Calculated properties

Within WC, HfGa2MgO6 (R3, #146) is found to have a calculated band gap E_g of 3.6 eV.